Simulation summary

NbWIr3Co3 (Amm2), Cu substituting for Ir (site 1 of 2), 1 in 12
functional: SOGGA
remark: doubtful: it includes the strain energy of another functional's geometry
energy of substitution: 0.93 eV